- In₃Al₂As₅ (space group R3m, rhombohedral): optB88-vdW calculated band gap 0.2 eV